Computed values

formula, symmetry, system, theory, result
Y4Zr3O12, "P-1, triclinic", "vanadium-on-Zr substitution (site 2 of 2), 1 out of 6", HSE, lattice constant a 6.247 Å; lattice constant b 6.337 Å; lattice constant c 6.523 Å; mean distance from the doped site to its 6 nearest neighbours 1.994 Å; change in volume per atom -1.360 %
La2Rh3Ge, "P6_3/mmc, hexagonal", "Al-on-Ge substitution, 1 out of 6", r²SCAN, substitution energy -0.18 eV
CaAuZn2Ge, "I4mm, tetragonal", "neutral Zn monovacancy, calculated in a cell of 25 atoms", rev-vdW-DF2, density of states within about 0.4 eV of the Fermi level 0.392 states/eV per atom
Zr2NbPd, "P4/mmm, tetragonal", "(110) face, 4.7-Å-thick slab", PET-OMAD-S (machine-learned potential), surface energy 1.61 J/m²